DFT results

Within r²SCAN+rVV10, HF-exposed β-Si3N4(0001) with 6.0 NH2/nm² and 6.0 NH/nm², after 2.7 HF/nm² had adsorbed (periodic surface cell, 1.50 nm² in area) is found to have a number of severed backbonds in the slab cell of 0.0.
pristine InP(110) after adsorption of 0.7 HF/nm² (periodic surface cell, 1.47 nm² in area) was studied in r²SCAN+rVV10, where its number of severed backbonds in the slab cell equals 0.0.
Within r²SCAN+rVV10, anatase-phase TiO2(101) slab, bare at the start, after O → 2 F replacement at 3.4 O sites per nm² (periodic surface cell, 1.16 nm² in area) is found to have a number of severed backbonds in the slab cell of 0.0.
initially bare Al(100), after adsorbing 9.4 O per nm² (1.27 nm² cell) was studied in r²SCAN+rVV10 (remark: a rebuilt layer, which a real surface needn't reach), where its number of severed backbonds in the slab cell equals 34.
Within r²SCAN+rVV10, a rearranged form of bare β-Ga2O3(010), after adsorbing 2.9 HBr per nm² (1.37 nm² cell) is found to have a number of severed backbonds in the slab cell of 0.0.
Within r²SCAN+rVV10, the rearranged hydroxylated hexagonal La2O3(0001) surface with OH groups, after substitution of Br for 2.5 OH per nm² (periodic surface cell, 1.20 nm² in area) (remark: a rebuilt layer, which a real surface needn't reach) is found to have a number of severed backbonds in the slab cell of 1.
1L-MoS2 after S → F exchange of 1.4 S per nm² (periodic surface cell, 1.40 nm² in area) was studied in r²SCAN+rVV10, where its number of severed backbonds in the slab cell equals 0.0.
Si(111), with one H on each top Si atom, after replacing 7.8 H per nm² by Cl (1.15 nm² cell) was studied in r²SCAN+rVV10, where its number of severed backbonds in the slab cell equals 0.0.
Within r²SCAN+rVV10, aminated monoclinic HfO2(001), with 3.8 bridging NH2 and 3.8 bridging OH per nm², after replacing 2.8 NH2 per nm² by Cl (periodic surface cell, 1.05 nm² in area) (remark: a rebuilt layer, which a real surface needn't reach; the starting surface has a lower form) is found to have a number of severed backbonds in the slab cell of 3.
hydroxylated MgO(111), with 13.1 bridging OH per nm², after replacing 3.3 OH per nm² by Cl (0.92 nm² cell) was studied in r²SCAN+rVV10, where its number of severed backbonds in the slab cell equals 0.0.
Within r²SCAN+rVV10, Br-adsorbed TiN(100) (θ = 8.4 Br/nm², initially adsorbate-free surface) (periodic surface cell, 0.71 nm² in area) is found to have a number of severed backbonds in the slab cell of 0.0.
Within r²SCAN+rVV10, S-adsorbed NiAl(110) (θ = 8.7 S/nm², initially adsorbate-free surface) (periodic surface cell, 0.92 nm² in area) (remark: a rebuilt layer, which a real surface needn't reach) is found to have a number of severed backbonds in the slab cell of 14.